Calculated properties

Pt5Ge2Si3 in C2/m, No. 12 | WC | near-Fermi-level density of states (DOS, window half-width ≈ 0.2 eV) 0.356 states/eV per atom
KBa2V3O9 in P-3m1, No. 164 | r2SCAN meta-GGA | net magnetization 0.00 Bohr magnetons per atom
PbMgS2 in R3m, No. 160, at 8 GPa | SevenNet-0 (machine-learned potential) | volume per atom 24.3 Å³/atom
Sb2Se2Te in R-3m, No. 166, +3% equibiaxial strain in (0001) | PBE+D3(BJ) (remark: without LO-TO splitting) | highest optical phonon frequency at Γ 180 1/cm